Simulation summary

Task: estimate the a mean-field microkinetic model on optB88-vdW//rev-vdW-DF2 (worse than guessing on published processes) result for thermal ALD of Mo on Mo(110) using Mo(PhMe)2 followed by O3 (doses: 10 Pa for 2 s then 100 Pa for 10 s, with 5 s purges) (remark: this model missed its lab check; depends on steps whose barriers are unknown; the model has no sink for the precursor's carbon, so any that stays limits growth; saturation is unsure, as dense layers rebuild the surface).
Answer: lower limit of the ALD temperature window (scanned from 50 to 400 °C) 375 °C

Q: What does a mean-field microkinetic model on r2SCAN+rVV10//rev-vdW-DF2 (worse than guessing on published processes) give for thermal ALD of Rh on Rh(111) from Rh(C2H4)2(acac), then O2 (doses: 10 Pa for 2 s then 100 Pa for 10 s, with 5 s purges, acac: acetylacetonate) (remark: this model missed its lab check; depends on steps whose barriers are unknown; the model has no sink for the precursor's carbon, so any that stays limits growth; the slab's lower magnetic state isn't used)?
A: The lower limit of the ALD temperature window (scanned from 50 to 400 °C) is 225 °C.

Q: What does a mean-field microkinetic model on rev-vdW-DF2 (worse than guessing on published processes) give for thermal ALD of RhSi on Si-terminated MnP-type RhSi(011) (axes b < a < c) from Rh(CH2CHCH2)(CO)2, then SiH3N(CH3)2 (doses: 10 Pa for 2 s then 100 Pa for 10 s, with 5 s purges) (remark: this model missed its lab check; growth from the precursor alone may be false; the model has no sink for the precursor's carbon, so any that stays limits growth; rests on which adsorbates are assumed to crowd each other; the precursor may go on decomposing, so the real window may end far lower; the film may be impure; a dose's limit may be the assumed depth at some temperatures)?
A: The lower limit of the ALD temperature window (scanned from 50 to 400 °C) is 300 °C.

Task: estimate the a mean-field microkinetic model on r2SCAN+rVV10//rev-vdW-DF2 (worse than guessing on published processes) result for Ni(tmeda)Cl2/SiH4 thermal ALD of NiSi2 on Si-terminated NiSi2(111) (doses: 10 Pa for 2 s then 100 Pa for 10 s, with 5 s purges, tmeda: tetramethylethylenediamine) (remark: this model missed its lab check; growth from the precursor alone may be false; the model has no sink for the precursor's carbon, so any that stays limits growth; some by-products' volatility is assumed; the precursor may be bound too weakly, as this method favours another spin; saturation is unsure, as dense layers rebuild the surface; a dose's limit may be the assumed depth at some temperatures).
Answer: lower limit of the ALD temperature window (scanned from 50 to 400 °C) 375 °C